Simulation summary

crystal  symmetry  functional  calculated smallest direct gap [eV]  calculated E_gap with SO coupling [eV]  calculated lowest direct energy gap with spin–orbit effects [eV]
monoclinic CsIBr4  No. 15  HSE06  2.91  2.76  2.76